Relaxed structures from a DFT study of these cases:
- an O vacancy with added H near the interface of HfO2/SiO2 on Si(001) (model 2)
- an O vacancy near the interface of HfO2/SiO2 on Si(001) (model 2)

They can include metastable forms and reference structures, such as a clean host or a free molecule. Learned potentials proposed many of the starting structures, and made any amorphous part.

A periodic cell (H5Hf33O129Si122, charge +1), relaxed in r2SCAN:
289
Lattice="10.8885 0 0 0 10.8885 0 -0.2638 -0.329 39.0348" pbc="T T T"
O 7.951 7.982 0.193
O 2.664 2.573 0.348
O 2.741 8.066 0.251
Si 9.022 9.175 0.543
Si 7.353 1.625 0.622
Si 1.651 6.888 0.574
Si 1.57 1.421 0.721
Si 8.97 3.437 0.704
Si 6.836 6.878 0.664
Si 3.845 9.188 0.722
Si 3.745 3.711 0.782
Si 10.776 8.019 1.718
Si 5.462 2.521 1.841
Si 10.767 2.531 1.944
Si 8.025 5.234 1.895
Si 2.669 10.725 2.024
Si 8.091 10.758 2.03
Si 2.616 5.311 2.054
Si 5.366 8.031 2.068
Si 9.46 6.636 3.186
Si 1.217 9.335 3.247
Si 4.089 1.203 3.298
Si 1.203 3.941 3.329
Si 6.692 3.915 3.311
Si 9.515 1.149 3.378
Si 4.019 6.629 3.389
Si 6.696 9.433 3.386
Si 2.66 2.573 4.62
Si 2.601 8.007 4.649
Si 8.111 8.001 4.614
Si 8.094 2.552 4.652
Si 5.362 5.25 4.715
Si 10.759 5.312 4.668
Si 10.84 10.675 4.713
Si 5.343 10.752 4.752
Si 1.324 1.19 6.008
Si 9.426 3.926 6.032
Si 1.262 6.647 6.025
Si 6.745 6.644 6.007
Si 9.444 9.337 6.044
Si 3.957 9.359 6.043
Si 6.738 1.221 6.054
Si 3.984 3.91 6.055
Si 5.375 2.57 7.411
Si 10.827 2.551 7.353
Si 2.624 5.293 7.391
Si 8.075 5.289 7.394
Si 5.352 7.987 7.367
Si 10.808 7.991 7.405
Si 2.632 10.727 7.415
Si 8.08 10.72 7.391
Si 4.018 1.191 8.746
Si 9.455 1.203 8.731
Si 1.276 3.917 8.74
Si 6.711 9.344 8.736
Si 6.727 3.944 8.779
Si 3.991 6.645 8.764
Si 9.439 6.636 8.754
Si 1.264 9.361 8.773
Si 2.665 2.567 10.081
Si 8.134 2.591 10.112
Si 5.351 5.29 10.139
Si 10.787 5.266 10.098
Si 2.639 8.017 10.143
Si 8.075 7.993 10.109
Si 5.362 10.705 10.094
Si 10.753 10.698 10.111
Si 1.268 1.193 11.368
Si 6.766 1.181 11.391
Si 4.019 3.897 11.493
Si 9.475 3.951 11.542
Si 1.23 6.628 11.454
Si 6.724 6.653 11.495
Si 9.391 9.345 11.519
Si 4.018 9.383 11.508
Si 0.022 2.543 12.803
Si 5.442 2.483 12.782
Si 2.612 5.286 12.788
Si 2.584 10.778 12.768
Si 8.059 5.303 12.909
Si 5.418 8.044 12.873
Si 10.748 7.953 12.86
Si 8.019 10.748 12.856
Si 3.963 1.239 14.12
Si 9.525 1.179 14.113
Si 4.006 6.638 14.103
Si 1.261 9.367 14.105
Si 1.403 3.84 14.237
Si 6.712 3.865 14.239
Si 6.64 9.488 14.343
Si 9.311 6.719 14.357
Si 10.612 5.02 15.32
Si 4.949 4.921 15.354
Si 2.771 8.14 15.385
Si 8.305 2.601 15.491
Si 3.408 3.116 15.455
Si 10.66 10.537 15.468
H 9.436 3.861 15.607
Si 4.831 10.512 15.592
Si 8.26 8.486 15.72
O 3.822 9.265 15.968
O 9.521 9.482 16.021
H 0.41 0.29 16.648
O 1.966 7.334 16.551
O 0.275 5.252 16.816
H 5.266 5.263 16.768
O 5.034 0.397 17.018
O 8.148 2.022 16.989
O 3.801 2.718 17.016
O 7.543 8.333 17.19
Si 1.109 6.417 17.562
Si 4.648 1.689 17.942
O -0.016 7.342 18.237
O 7.576 -0.144 18.446
Si 7.63 1.492 18.469
O 2.116 5.612 18.54
O 6.104 2.094 18.571
Si 7.564 9.128 18.622
O 3.855 7.455 19.059
O 3.602 1.519 19.184
O 8.892 8.658 19.416
O 4.13 9.985 19.398
O 6.296 8.572 19.488
O 8.655 2.043 19.579
Si 10.318 7.913 19.644
Si 3.054 6.2 19.719
Si 4.719 8.563 19.873
Si 3.618 0.34 20.269
O 4.181 5.201 20.258
O 0.568 8.787 20.307
O 10.455 3.839 20.578
O 9.923 6.61 20.589
Si 9.652 2.432 20.85
O 6.785 5.806 20.803
O 1.997 6.578 20.913
O 2.206 -0.098 20.968
O 10.728 1.182 21.031
Si 5.407 5.138 21.32
O 4.23 8.385 21.423
O 4.579 0.683 21.502
O 5.542 3.583 21.699
O 6.983 10.471 21.71
Hf 8.254 6.695 21.774
Hf 1.938 8.523 21.759
Hf 0.253 5.262 21.865
Si 1.007 0.564 21.96
O 8.757 2.483 22.204
O 9.114 8.637 22.227
Si 5.703 0.224 22.527
O 6.831 7.98 22.673
Si 7.726 9.376 22.667
O 0.661 10.03 22.712
O 5.073 5.796 22.819
O 9.225 5.447 22.879
O 1.672 1.588 22.966
O 0.568 7.378 22.994
O 0.018 3.698 23.058
O 2.04 5.051 23.145
O 6.108 1.497 23.456
Hf 5.419 3.505 23.643
O 2.925 8.216 23.552
Hf 4.928 7.732 23.664
O 5.412 9.995 23.698
Hf 9.139 3.354 23.955
O 8.193 10.105 24.035
Hf 1.638 3.216 24.148
Hf 10.358 8.896 24.078
O 3.687 2.787 24.324
O 7.21 4.002 24.283
Hf 1.955 6.588 24.502
O 8.94 7.754 25.009
Hf 6.716 0.379 25.232
O -0.109 2.435 25.231
O 3.818 6.551 25.195
O 8.282 1.871 25.279
O 6.151 7.507 25.315
O 0.637 5.239 25.351
O 0.097 10.282 25.444
O 0.652 7.849 25.641
O 5.218 4.344 25.871
O 9.099 4.495 25.938
O 5.84 1.935 26.128
Hf 9.965 6.355 26.143
O 2.07 3.379 26.162
Hf 9.819 0.849 26.302
Hf 3.919 2.68 26.441
Hf 7.176 3.594 26.407
Hf 7.472 8.549 26.513
O 5.735 10.018 26.454
O 8.234 10.47 26.534
Hf 5.162 6.254 26.773
Hf 0.24 3.725 27.047
O 3.312 0.884 27.196
Hf 1.234 9.469 27.192
O 3.105 8.714 27.294
O 6.852 5.227 27.539
O 8.943 7.535 27.516
O 9.731 2.346 27.696
O 0.053 0.066 27.905
O -0.146 5.573 27.878
O 6.214 7.752 27.884
O 3.812 6.096 28.248
Hf 4.523 10.057 28.151
O 7.236 2.781 28.304
O 3.864 3.372 28.346
O 1.123 2.695 28.529
O 0.749 8.065 28.514
O 6.465 10.057 29.105
Hf 2.833 1.712 29.159
Hf 2.725 7.604 29.249
O 2.355 10.223 29.178
Hf 9.922 7.126 29.319
O 4.641 0.817 29.376
Hf 10.479 1.382 29.46
Hf 7.169 4.476 29.533
O 8.606 0.716 29.616
Hf 6.611 1.252 29.567
O 8.882 5.426 29.746
O 4.411 8.563 29.681
Hf 6.36 8.068 29.949
Hf 4.104 4.652 30.011
O 5.901 5.975 30.002
O 8.505 8.37 30.117
O 5.669 3.151 30.273
O 1.424 1.234 30.522
O 2.69 5.949 30.513
O 2.904 3.159 30.827
O 10.485 10.414 30.793
O 10.463 2.843 31.047
O -0.166 6.442 31.02
O 1.858 8.203 31.053
Hf 1.617 10.172 31.185
Hf 8.508 10.278 31.239
O 7.848 3.802 31.382
O 7.031 1.088 31.504
Hf 9.695 4.714 31.581
O 6.74 9.209 31.687
Hf 1.359 2.699 32.032
O 3.369 10.409 32.046
O 4.929 4.683 32.148
Hf 1.559 6.519 32.248
Hf 6.156 2.838 32.33
O 0.807 4.574 32.487
O 5.425 7.37 32.541
O 1.102 0.705 32.916
O 4.738 1.57 32.934
Si 4.755 5.978 33.139
Si 6.173 8.703 33.13
O 8.852 10.322 33.212
Si 4.184 0.109 33.299
O 9.007 5.391 33.289
O 3.198 6.258 33.351
O 0.591 7.611 33.585
O 5.252 9.861 33.775
O 6.606 3.329 34.181
O 7.4 8.407 34.156
Si 1.651 0.897 34.427
O 1.58 2.597 34.379
O 5.623 5.763 34.477
O 3.136 0.318 34.563
Si 8.547 9.517 34.583
Si 9.251 5.152 34.855
O 10.191 3.812 35.004
Si 0.047 7.648 35.088
Si 6.418 4.55 35.196
O 9.911 8.899 35.224
Si 0.804 3.561 35.52
O 10.06 6.36 35.527
O 0.734 0.386 35.643
O 1.645 4.895 35.747
O 7.887 5 35.7
O 7.896 10.386 35.811
O 1.345 7.549 36.099
O 5.501 4.255 36.496
Si 1.94 6.167 36.725
O 0.735 2.661 36.865
O 3.557 6.183 36.92
Si 0.221 1.126 36.998
O 9.509 1.087 37.104
Si 8.341 -0.027 37.283
Si 4.69 5.184 37.531
O 7.109 0.665 38.111
O 1.159 5.876 38.139
O 8.986 9.642 38.167
O 0.845 0.448 38.323
H 9.086 3.503 38.358
O 5.757 6.058 38.381
O 3.935 4.116 38.461
H 4.213 9.454 38.552

A periodic cell (H5Hf33O129Si122, charge +1), relaxed in r2SCAN:
289
Lattice="10.8885 0 0 0 10.8885 0 -0.2638 -0.329 39.0348" pbc="T T T"
O 7.944 7.974 0.187
O 2.733 8.052 0.248
O 2.657 2.561 0.34
Si 9.015 9.166 0.533
Si 7.346 1.614 0.613
Si 1.643 6.874 0.564
Si 1.565 1.407 0.707
Si 8.965 3.426 0.692
Si 6.831 6.867 0.653
Si 3.84 9.174 0.71
Si 3.737 3.701 0.771
Si 10.768 8.005 1.71
Si 5.454 2.507 1.831
Si 10.761 2.517 1.934
Si 8.019 5.222 1.884
Si 2.607 5.297 2.048
Si 2.664 10.711 2.013
Si 8.083 10.746 2.025
Si 5.359 8.019 2.06
Si 9.452 6.62 3.174
Si 1.211 9.32 3.231
Si 4.082 1.187 3.286
Si 1.196 3.924 3.32
Si 6.685 3.901 3.295
Si 9.51 1.135 3.367
Si 4.013 6.613 3.377
Si 6.69 9.418 3.378
Si 8.085 2.54 4.64
Si 2.651 2.553 4.614
Si 2.593 7.991 4.638
Si 8.104 7.982 4.609
Si 5.356 5.232 4.703
Si 10.748 5.294 4.661
Si 5.335 10.738 4.745
Si 10.834 10.655 4.7
Si 1.314 1.166 5.998
Si 6.733 1.207 6.039
Si 3.98 3.891 6.041
Si 9.411 3.911 6.024
Si 1.253 6.632 6.01
Si 6.736 6.622 5.997
Si 3.945 9.342 6.031
Si 9.441 9.318 6.032
Si 10.807 2.522 7.34
Si 5.37 2.553 7.402
Si 2.614 5.271 7.375
Si 8.065 5.275 7.397
Si 5.341 7.966 7.354
Si 10.803 7.972 7.401
Si 2.619 10.703 7.412
Si 8.077 10.704 7.375
Si 4.014 1.169 8.729
Si 9.445 1.174 8.73
Si 1.256 3.895 8.707
Si 3.972 6.628 8.748
Si 6.706 9.325 8.707
Si 6.719 3.922 8.776
Si 9.435 6.624 8.756
Si 1.251 9.34 8.777
Si 2.635 2.535 10.046
Si 8.129 2.569 10.114
Si 10.783 5.231 10.086
Si 5.331 5.271 10.131
Si 2.623 7.988 10.148
Si 8.074 8 10.104
Si 5.366 10.677 10.071
Si 10.736 10.67 10.13
Si 1.257 1.175 11.36
Si 6.758 1.152 11.377
Si 1.206 6.597 11.449
Si 3.942 3.9 11.45
Si 9.491 3.907 11.538
Si 6.707 6.652 11.455
Si 4.02 9.364 11.483
Si 9.364 9.343 11.566
Si 5.366 2.436 12.712
Si 2.584 10.751 12.746
Si 0.046 2.513 12.837
Si 2.562 5.251 12.816
Si 8.003 -0.107 12.925
Si 8.08 5.306 12.863
Si 10.696 7.87 12.877
Si 5.424 8.036 12.865
Si 6.555 3.96 13.961
Si 1.273 9.282 14.02
Si 3.931 1.222 14.123
Si 4.011 6.61 14.058
Si 9.537 1.209 14.183
Si 1.33 3.868 14.314
Si 9.303 6.603 14.421
Si 6.628 9.467 14.358
Si 4.945 4.878 15.329
Si 2.775 8.103 15.37
Si 10.694 10.431 15.404
Si 3.368 3.103 15.459
Si 10.378 4.775 15.515
Si 4.819 10.495 15.595
Si 8.25 8.421 15.706
O 3.799 9.247 15.949
O 9.538 9.398 15.946
Si 9.393 2.626 16.08
O 1.962 7.291 16.51
H 0.485 0.097 16.602
H 5.364 5.269 16.702
H 10.664 2.277 16.789
O 0.217 5.25 16.896
O 5.005 0.376 17.021
O 3.8 2.709 17.011
O 8.164 2.184 17.068
O 7.553 8.339 17.192
Si 1.097 6.411 17.556
Si 4.649 1.682 17.941
O 0.033 7.407 18.236
O 7.619 -0.113 18.404
Si 7.65 1.532 18.479
O 2.131 5.635 18.534
O 6.099 2.073 18.579
Si 7.586 9.163 18.609
O 3.891 7.464 19.06
O 3.597 1.526 19.184
O 8.906 8.682 19.412
O 4.121 9.992 19.411
O 6.315 8.623 19.486
O 8.638 2.037 19.647
Si 10.339 7.948 19.64
Si 3.066 6.22 19.713
Si 4.741 8.58 19.877
Si 3.626 0.357 20.277
O 4.18 5.211 20.266
O 0.572 8.826 20.329
O 10.453 3.848 20.599
O 9.943 6.635 20.576
O 6.785 5.843 20.789
Si 9.657 2.438 20.882
O 2.01 6.609 20.907
O 2.223 -0.079 20.995
O 10.743 1.196 21.054
Si 5.418 5.157 21.312
O 4.257 8.394 21.43
O 4.6 0.706 21.5
O 5.572 3.604 21.694
O 7.003 10.5 21.72
Hf 8.266 6.725 21.751
Hf 1.951 8.544 21.762
Hf 0.259 5.285 21.862
Si 1.021 0.582 21.981
O 8.776 2.484 22.246
O 9.128 8.661 22.233
Si 5.718 0.251 22.532
O 6.844 8.001 22.67
Si 7.738 9.398 22.672
O 0.678 10.049 22.735
O 5.089 5.805 22.82
O 9.224 5.476 22.863
O 1.681 1.612 22.986
O 0.58 7.398 22.997
O 0.025 3.737 23.077
O 2.052 5.075 23.143
O 6.112 1.523 23.467
Hf 5.431 3.541 23.637
O 2.94 8.235 23.555
Hf 4.942 7.75 23.657
O 5.426 10.017 23.7
Hf 9.15 3.38 23.974
O 8.201 10.116 24.048
Hf 10.369 8.912 24.08
Hf 1.647 3.244 24.156
O 3.701 2.821 24.326
O 7.218 4.024 24.297
Hf 1.968 6.607 24.501
O 8.953 7.768 25.017
Hf 6.723 0.398 25.238
O -0.103 2.456 25.24
O 3.831 6.563 25.193
O 8.287 1.892 25.293
O 6.163 7.522 25.312
O 0.654 5.257 25.361
O 0.104 10.297 25.453
O 0.665 7.867 25.645
O 5.227 4.359 25.88
O 9.11 4.517 25.952
O 5.85 1.944 26.154
O 2.077 3.388 26.17
Hf 9.981 6.375 26.15
Hf 9.827 0.865 26.307
Hf 3.93 2.695 26.439
Hf 7.182 3.608 26.416
Hf 7.486 8.564 26.507
O 5.743 10.03 26.454
O 8.241 10.488 26.543
Hf 5.171 6.271 26.772
Hf 0.249 3.741 27.053
O 3.316 0.897 27.196
Hf 1.243 9.486 27.193
O 3.114 8.727 27.295
O 6.857 5.242 27.549
O 8.952 7.55 27.522
O 9.74 2.361 27.703
O 0.063 0.082 27.91
O -0.133 5.591 27.888
O 6.226 7.767 27.88
Hf 4.531 10.072 28.147
O 3.822 6.111 28.25
O 7.25 2.798 28.315
O 3.87 3.385 28.347
O 1.129 2.714 28.538
O 0.758 8.081 28.517
O 6.474 10.072 29.106
Hf 2.84 1.726 29.155
Hf 2.734 7.618 29.249
O 2.362 10.232 29.178
Hf 9.934 7.137 29.321
O 4.647 0.83 29.376
Hf 10.485 1.397 29.461
Hf 7.176 4.491 29.538
O 8.612 0.728 29.622
Hf 6.617 1.265 29.567
O 4.42 8.577 29.68
O 8.891 5.437 29.752
Hf 6.369 8.081 29.94
Hf 4.111 4.665 30.01
O 5.907 5.992 30.008
O 8.514 8.383 30.118
O 5.674 3.165 30.275
O 1.431 1.245 30.521
O 2.697 5.961 30.514
O 2.91 3.172 30.827
O 10.491 10.422 30.795
O -0.162 6.453 31.028
O 10.469 2.854 31.051
O 1.866 8.212 31.056
Hf 1.624 10.182 31.18
Hf 8.514 10.283 31.233
O 7.852 3.813 31.388
O 7.029 1.097 31.506
Hf 9.699 4.724 31.585
O 6.744 9.211 31.687
Hf 1.367 2.709 32.03
O 3.375 10.417 32.047
O 4.933 4.693 32.153
Hf 1.565 6.527 32.247
Hf 6.159 2.846 32.328
O 0.812 4.583 32.492
O 5.414 7.382 32.557
O 1.107 0.712 32.911
O 4.735 1.585 32.939
Si 4.754 5.984 33.147
Si 6.173 8.712 33.13
O 8.858 10.324 33.21
Si 4.188 0.12 33.299
O 9.009 5.399 33.295
O 3.195 6.256 33.363
O 0.593 7.614 33.588
O 5.261 9.877 33.776
O 6.616 3.331 34.181
O 7.401 8.409 34.154
Si 1.653 0.899 34.421
O 1.58 2.598 34.38
O 5.622 5.764 34.485
O 3.137 0.322 34.565
Si 8.549 9.517 34.576
Si 9.25 5.156 34.859
O 10.186 3.813 35.008
Si 0.046 7.649 35.089
Si 6.421 4.55 35.194
O 9.909 8.899 35.227
Si 0.801 3.559 35.518
O 10.063 6.361 35.534
O 0.729 0.386 35.633
O 1.644 4.892 35.743
O 7.887 5.004 35.708
O 7.895 10.387 35.803
O 1.344 7.55 36.103
O 5.5 4.245 36.493
Si 1.936 6.164 36.718
O 0.732 2.658 36.864
O 3.552 6.178 36.919
Si 0.218 1.123 36.988
O 9.506 1.084 37.107
Si 8.339 -0.031 37.274
Si 4.685 5.175 37.52
O 7.104 0.655 38.105
O 1.154 5.864 38.132
O 8.981 9.637 38.162
O 0.842 0.437 38.31
H 9.08 3.492 38.346
O 5.75 6.051 38.374
O 3.93 4.109 38.455
H 4.207 9.437 38.538

A periodic cell (H5Hf33O129Si122, charge +1), relaxed in r2SCAN:
289
Lattice="10.8885 0 0 0 10.8885 0 -0.2638 -0.329 39.0348" pbc="T T T"
O 7.959 7.985 0.201
O 2.75 8.067 0.26
O 2.674 2.575 0.354
Si 7.363 1.628 0.63
Si 1.659 6.89 0.581
Si 9.03 9.177 0.55
Si 1.58 1.423 0.723
Si 8.98 3.44 0.712
Si 6.843 6.88 0.668
Si 3.854 9.19 0.731
Si 3.756 3.714 0.789
Si 10.785 8.021 1.727
Si 5.472 2.524 1.85
Si 10.778 2.533 1.949
Si 8.033 5.238 1.903
Si 2.677 10.728 2.031
Si 8.101 10.761 2.038
Si 2.626 5.313 2.062
Si 5.375 8.033 2.075
Si 9.468 6.637 3.195
Si 4.098 1.204 3.307
Si 1.215 3.941 3.336
Si 6.703 3.918 3.32
Si 1.226 9.338 3.255
Si 9.527 1.152 3.385
Si 4.029 6.631 3.397
Si 6.705 9.435 3.394
Si 2.669 2.575 4.631
Si 8.119 8.005 4.625
Si 8.107 2.557 4.661
Si 5.373 5.255 4.726
Si 10.769 5.311 4.675
Si 2.61 8.01 4.658
Si 10.85 10.678 4.722
Si 5.353 10.754 4.761
Si 1.334 1.191 6.021
Si 9.44 3.928 6.045
Si 1.272 6.647 6.031
Si 6.754 6.648 6.021
Si 6.75 1.224 6.059
Si 3.996 3.913 6.065
Si 9.453 9.342 6.054
Si 3.967 9.36 6.054
Si -0.051 2.55 7.372
Si 5.391 2.574 7.417
Si 2.633 5.295 7.4
Si 8.092 5.297 7.405
Si 5.361 7.992 7.384
Si 10.817 7.991 7.411
Si 2.641 10.727 7.428
Si 8.088 10.725 7.403
Si 4.034 1.194 8.75
Si 9.462 1.202 8.751
Si 1.288 3.922 8.753
Si 6.747 3.948 8.784
Si 3.994 6.649 8.779
Si 9.449 6.65 8.773
Si 1.268 9.356 8.782
Si 6.719 9.353 8.751
Si 2.685 2.569 10.086
Si 8.146 2.601 10.131
Si 5.371 5.296 10.138
Si 10.798 5.273 10.111
Si 8.088 8.013 10.133
Si 5.372 10.716 10.111
Si 10.751 10.679 10.128
Si 2.638 8.018 10.162
Si 1.293 1.17 11.349
Si 6.781 1.188 11.41
Si 4.066 3.88 11.492
Si 1.231 6.627 11.482
Si 6.737 6.66 11.497
Si 4.025 9.384 11.515
Si 9.495 3.963 11.56
Si 9.396 9.346 11.578
Si 0.037 2.502 12.777
Si 5.478 2.49 12.823
Si 2.668 5.286 12.769
Si 2.583 10.771 12.78
Si 8.037 -0.09 12.905
Si 8.055 5.313 12.926
Si 10.74 7.925 12.926
Si 5.429 8.055 12.874
Si 3.944 1.263 14.123
Si 1.521 3.743 14.141
Si 4.019 6.654 14.108
Si 1.235 9.386 14.129
Si 9.519 1.277 14.175
Si 6.761 3.864 14.284
Si 6.597 9.54 14.338
Si 9.233 6.74 14.427
H 0.267 4.692 14.507
Si 4.993 4.962 15.367
Si 2.73 8.121 15.385
Si 3.453 3.163 15.487
Si 10.632 10.576 15.488
Si 8.522 2.878 15.598
Si 4.775 10.509 15.609
Si 10.018 4.877 15.655
Si 8.203 8.539 15.706
O 3.775 9.252 15.991
O 9.479 9.518 16.006
O 1.894 7.228 16.472
H 0.396 0.275 16.689
H 5.286 5.312 16.785
O 0.202 5.107 16.851
O 5.013 0.383 17.032
O 8.241 2.119 17.021
O 3.826 2.729 17.029
O 7.502 8.359 17.178
Si 1.055 6.325 17.517
Si 4.671 1.689 17.949
O -0.054 7.276 18.195
O 7.604 -0.116 18.413
Si 7.671 1.525 18.443
O 6.133 2.105 18.539
O 2.105 5.58 18.5
Si 7.558 9.157 18.606
O 3.852 7.437 19.021
O 3.625 1.527 19.191
O 8.887 8.653 19.381
O 4.085 9.971 19.371
O 6.284 8.61 19.475
O 8.654 2.043 19.604
Si 10.307 7.889 19.601
Si 3.041 6.183 19.677
Si 4.701 8.557 19.84
O 4.171 5.192 20.232
Si 3.61 0.33 20.256
O 0.571 8.76 20.251
O 10.456 3.837 20.575
O 9.91 6.603 20.568
O 6.773 5.807 20.781
Si 9.654 2.431 20.859
O 1.985 6.559 20.875
O 2.196 -0.098 20.955
O 10.73 1.183 21.037
Si 5.395 5.134 21.297
O 4.213 8.371 21.389
O 4.577 0.656 21.489
O 5.536 3.58 21.679
Hf 1.927 8.507 21.725
O 6.988 10.47 21.706
Hf 8.247 6.688 21.756
Hf 0.252 5.262 21.854
Si 1.006 0.556 21.958
O 8.759 2.48 22.214
O 9.109 8.63 22.217
Si 5.701 0.214 22.518
O 6.823 7.972 22.655
Si 7.721 9.367 22.659
O 0.657 10.012 22.689
O 5.065 5.789 22.799
O 9.218 5.444 22.864
O 1.669 1.57 22.976
O 0.563 7.366 22.97
O 0.019 3.699 23.052
O 2.042 5.046 23.13
O 6.097 1.491 23.446
O 2.919 8.204 23.52
Hf 5.418 3.506 23.624
Hf 4.924 7.728 23.647
O 5.406 9.982 23.684
Hf 9.141 3.36 23.953
O 8.182 10.088 24.034
Hf 1.637 3.212 24.14
Hf 10.357 8.888 24.063
O 3.688 2.794 24.314
O 7.205 4 24.275
Hf 1.956 6.583 24.483
O 8.941 7.744 24.995
Hf 6.715 0.381 25.224
O -0.111 2.436 25.225
O 3.815 6.554 25.183
O 8.28 1.871 25.273
O 0.637 5.236 25.34
O 6.148 7.507 25.299
O 0.091 10.277 25.43
O 0.653 7.846 25.621
O 5.216 4.35 25.863
O 9.095 4.497 25.932
O 5.839 1.937 26.121
Hf 9.969 6.353 26.134
O 2.068 3.375 26.154
Hf 9.819 0.847 26.294
Hf 3.922 2.691 26.43
Hf 7.172 3.596 26.4
O 5.735 10.021 26.443
Hf 7.478 8.549 26.491
O 8.234 10.471 26.528
Hf 5.161 6.261 26.764
Hf 0.239 3.723 27.039
O 3.32 0.896 27.198
Hf 1.234 9.465 27.18
O 3.108 8.724 27.277
O 6.847 5.229 27.533
O 8.947 7.538 27.503
O 9.733 2.343 27.689
O 0.059 0.066 27.895
O -0.146 5.57 27.869
O 6.224 7.756 27.868
Hf 4.522 10.068 28.14
O 3.815 6.113 28.243
O 7.236 2.784 28.297
O 3.867 3.388 28.337
O 1.125 2.699 28.523
O 0.751 8.057 28.498
O 6.469 10.068 29.091
Hf 2.845 1.735 29.154
Hf 2.728 7.624 29.247
O 2.352 10.196 29.173
Hf 9.925 7.125 29.31
O 4.639 0.819 29.381
Hf 10.486 1.381 29.453
Hf 7.17 4.48 29.525
O 8.609 0.724 29.617
Hf 6.612 1.256 29.564
O 8.885 5.427 29.739
O 4.423 8.572 29.67
Hf 6.373 8.079 29.929
Hf 4.11 4.672 30.005
O 5.909 5.987 29.996
O 8.516 8.38 30.103
O 5.669 3.159 30.266
O 1.439 1.237 30.513
O 2.698 5.965 30.51
O 2.906 3.177 30.817
O 10.491 10.425 30.791
O 10.471 2.843 31.041
O -0.165 6.442 31.013
O 1.852 8.207 31.051
Hf 1.623 10.176 31.18
Hf 8.514 10.285 31.238
O 7.85 3.803 31.374
O 7.028 1.091 31.502
Hf 9.698 4.714 31.574
O 6.751 9.203 31.68
Hf 1.367 2.704 32.026
O 3.374 10.403 32.044
O 4.935 4.696 32.142
Hf 1.559 6.521 32.245
Hf 6.155 2.846 32.323
O 0.809 4.576 32.483
O 5.415 7.383 32.554
O 1.111 0.713 32.913
O 4.726 1.584 32.916
Si 4.754 5.984 33.141
Si 6.178 8.712 33.126
O 8.855 10.329 33.213
Si 4.189 0.119 33.29
O 9.012 5.387 33.284
O 3.194 6.253 33.352
O 0.593 7.61 33.584
O 5.27 9.884 33.766
O 6.599 3.329 34.177
O 7.403 8.414 34.155
Si 1.659 0.904 34.424
O 1.587 2.603 34.379
O 5.621 5.764 34.478
O 3.144 0.325 34.558
Si 8.551 9.522 34.583
Si 9.254 5.152 34.851
O 10.196 3.814 35.005
Si 0.049 7.649 35.087
Si 6.418 4.55 35.194
O 9.915 8.903 35.222
Si 0.81 3.564 35.521
O 10.06 6.362 35.524
O 0.744 0.391 35.641
O 7.889 4.997 35.694
O 1.648 4.899 35.752
O 7.904 10.388 35.816
O 1.346 7.55 36.101
O 5.505 4.259 36.499
Si 1.943 6.171 36.73
O 0.743 2.664 36.866
O 3.56 6.185 36.928
Si 0.231 1.128 36.998
O 9.52 1.086 37.108
Si 8.351 -0.026 37.287
Si 4.696 5.188 37.535
O 7.12 0.668 38.118
O 1.164 5.881 38.146
O 8.994 9.644 38.174
O 0.858 0.452 38.323
H 9.094 3.505 38.365
O 5.763 6.063 38.385
O 3.946 4.119 38.469
H 4.222 9.456 38.561
